r2SCAN+rVV10 run on Sn(100)/NbIr3(100) interface finished: work of separation = 3.79 J/m², shortest distance across = 2.66 Å, contact potential = -0.94 eV
r2SCAN+rVV10 run on FeRh(110)/Co2MnSn(110) interface finished: work of separation = 4.00 J/m², shortest distance across = 2.59 Å, contact potential = 0.33 eV
r2SCAN+rVV10 run on Pd2Ge(11-21)/Ta2C(01-11) interface finished: work of separation = 3.33 J/m², shortest distance across = 2.16 Å, contact potential = 0.35 eV
r2SCAN+rVV10 run on Ra(110)/NaI(110) interface (remark: this method failed a lab check: work of separation) finished: work of separation = 0.36 J/m²
r2SCAN+rVV10 run on Pb3O4(110)/hexagonal BN(0001) interface finished: work of separation = 0.31 J/m², shortest distance across = 3.15 Å, interface dipole = 0.23 eV
r2SCAN+rVV10 run on Hf(0001)/YInO3(11-20) interface (remark: this method failed a lab check: work of separation) finished: work of separation = 3.67 J/m²
r2SCAN+rVV10 run on Ta2Ni(211)/Cs2S3(110) interface (remark: this method failed a lab check: work of separation) finished: work of separation = 2.64 J/m²
r2SCAN+rVV10 run on Fm-3m Li2Se(110) on Pbam Ca2SnO4(010) finished: work of separation = 1.33 J/m², shortest distance across = 1.98 Å, interface dipole = 0.02 eV
r2SCAN+rVV10 run on Mn2Au(001)/LaRh2(100) interface finished: work of separation = 3.37 J/m², shortest distance across = 2.40 Å, contact potential = 0.02 eV
r2SCAN+rVV10 run on LaRu2(110)/VTc(110) interface finished: work of separation = 4.89 J/m², shortest distance across = 2.32 Å, contact potential = -1.12 eV
r2SCAN+rVV10 run on VN(100)/ThN(100) interface finished: work of separation = 1.92 J/m², shortest distance across = 2.51 Å, contact potential = 1.42 eV
r2SCAN+rVV10 run on I4/mmm Y2BiO2(103) on R-3m LaCuO2(01-12) (remark: this method failed a lab check: work of separation) finished: work of separation = 1.11 J/m²
r2SCAN+rVV10 run on Cu2GeS3(010)/Ag2O3(010) interface finished: work of separation = 2.82 J/m², shortest distance across = 1.52 Å, interface dipole = -0.95 eV
r2SCAN+rVV10 run on Pd2Si(10-10)/MgAg(110) interface finished: work of separation = 2.41 J/m², shortest distance across = 2.49 Å, contact potential = 0.61 eV
r2SCAN+rVV10 run on Cmcm ZrSi2(021) on F-43m AlAs(110) (remark: this method failed a lab check: work of separation) finished: work of separation = 1.15 J/m²
r2SCAN+rVV10 run on R-3m Bi2Te3(0001) on P31c Si3N4(10-10) finished: work of separation = 0.76 J/m², shortest distance across = 2.16 Å, interface dipole = -0.12 eV